Compound; Symmetry; Method; Calculated band gap [eV]
CuSr2LiH6; Pm-3m, #221; r2SCAN+rVV10; 0.7
CrRbSCl; P4/nmm, #129; r2SCAN+rVV10; 0.5
CaBiO2Cl; Cmcm; G0W0 with spin-orbit coupling; 5.1
GaTlNH; P3m1, #156; HSE06+D3; 0.0
CdSrGe2O6; R3, #146; DFT-HSE06; 3.9
Sr3SnSe2S2; Fmm2; DFT-HSE06; 1.6
TcK2H9; P-62m, #189; DFT-HSE06; 6.1
In2ZrSi3O9; P63/m; DFT-HSE06; 3.6
Cd8Rb6O11; C2/c, #15; DFT-HSE06; 1.7
K2Ti6O13; C2/m; DFT-HSE06; 4.7
NiTa3H; P42/mmc, #131; DFT-r2SCAN; 0.0
In4ZnPd6Li; P-3m1, #164; DFT-r2SCAN; 0.0